Within DFT-r2SCAN, NbCrGe (P4/nmm) is found to have a largest atomic magnetic moment of 2.81 μB, a net magnetization of 0.00 T, a magnitude of the spin polarisation P at the Fermi energy of 0.00 % and a min(E_non-FM) − EFM of -402 meV per magnetic atom.

FeCoZnCuS₄ (P4̄2₁m) was studied in r2SCAN+rVV10, where its largest atomic magnetic moment equals 3.46 μB, its net magnetization equals 0.00 T and its min(E_non-FM) − EFM equals -229 meV per magnetic atom.

Co₂NaF₆ (P312) was studied in r2SCAN+U, where its largest atomic magnetic moment equals 3.13 μB, its net magnetization equals 0.11 T and its min(E_non-FM) − EFM equals -57 meV per magnetic atom.

Within r2SCAN+rVV10, Hf₂Ni₂GeTe₅ (R3̄m) (remark: the magnetic order is undecided) is found to have a largest atomic magnetic moment of 0.08 μB, a net magnetization of 0.00 T, a magnitude of the spin polarisation P at the Fermi energy of 2 % and a min(E_non-FM) − EFM of 0.0 meV per magnetic atom.

Within DFT-r2SCAN, Pt₂CoFe (P4/mmm) is found to have a largest atomic magnetic moment of 3.37 μB, a net magnetization of 1.27 T, a magnitude of the spin polarisation P at the Fermi energy of 34 % and a min(E_non-FM) − EFM of 22.2 meV per magnetic atom.

Sr₂B (I4/mmm) was studied in DFT-r2SCAN (remark: the magnetic order is undecided), where its largest atomic magnetic moment equals 0.07 μB, its net magnetization equals 0.03 T and its magnitude of the spin polarisation P at the Fermi energy equals 29 %.

Sn₄Rh₃RuFe₃Ti₄ (P4̄3m) was studied in DFT-r2SCAN, where its largest atomic magnetic moment equals 2.42 μB, its net magnetization equals 0.07 T, its magnitude of the spin polarisation P at the Fermi energy equals 8 % and its min(E_non-FM) − EFM equals -96 meV per magnetic atom.

Fe₃La₂Si₄ (Cmcm) was studied in DFT-r2SCAN, where its largest atomic magnetic moment equals 2.44 μB, its net magnetization equals 0.00 T, its magnitude of the spin polarisation P at the Fermi energy equals 0.00 % and its min(E_non-FM) − EFM equals -13 meV per magnetic atom.

Within DFT-r2SCAN, SnAgCoGe₂ (P1) is found to have a largest atomic magnetic moment of 1.06 μB, a net magnetization of 0.00 T, a magnitude of the spin polarisation P at the Fermi energy of 3 % and a min(E_non-FM) − EFM of -25 meV per magnetic atom.

Pd₅Ni₂Ca₉Li₂N₄ (Pmm2) was studied in DFT-r2SCAN, where its largest atomic magnetic moment equals 0.66 μB, its net magnetization equals 0.00 T, its magnitude of the spin polarisation P at the Fermi energy equals 0.00 % and its min(E_non-FM) − EFM equals -12 meV per magnetic atom.

RuZnAg₂O₄ (C2/m) was studied in DFT-r2SCAN, where its largest atomic magnetic moment equals 1.14 μB, its net magnetization equals 0.00 T and its min(E_non-FM) − EFM equals -5 meV per magnetic atom.

TaCo₂O₆ (P4₂/mnm) was studied in DFT-r2SCAN, where its largest atomic magnetic moment equals 0.33 μB, its net magnetization equals 0.13 T, its magnitude of the spin polarisation P at the Fermi energy equals 100 % and its min(E_non-FM) − EFM equals 13 meV per magnetic atom.